HSE06 predicts that the (110) surface of calcium silicon nitride in I-42d (5.5 Å thick film) has a conduction band minimum below the vacuum level of 1.47 eV.
r2SCAN predicts that the (010) surface of Ga2Al3As5 in Cm (4.0 Å thick film) has a conduction band minimum below the vacuum level of 3.61 eV.
mBEEF predicts that the (100) surface of Rb2PBr5 in I4mm (15.4 Å thick film) has a conduction band minimum below the vacuum level of 3.38 eV.
PBEsol predicts that the (100) surface of AgCd2GaO4 in I-42m (7.7 Å film) has a conduction band minimum below the vacuum level of 6.16 eV.